{"compound": "RbK2FeF5", "space_group": "#127", "method": "PBE+U", "magnetic moment [μB/atom]": 0.44}